[HSE06 hybrid DFT] SrCu (space group #194), Zn at the Cu position (site 2 of 2), 1 out of 16 (remark: doubtful): density of states within about 0.4 eV of the Fermi level = 0.510 states/eV per atom
[DFT (PBEsol)] Nb (space group Im-3m), Lu substituting for Nb, 1 in 32: density of states within about 0.4 eV of the Fermi level = 1.418 states/eV per atom
[SCAN+rVV10] gamma-MoC, Mg at the Mo position, 1 out of 18: density of states within about 0.4 eV of the Fermi level = 0.303 states/eV per atom
[MS-PBEl] V₂Mn₃Ru₃ (space group #160) (remark: doubtful): density of states within about 0.4 eV of the Fermi level = 0.990 states/eV per atom, spin polarisation near the Fermi level = 13.80 %, largest spin moment on one atom = 3.562 μB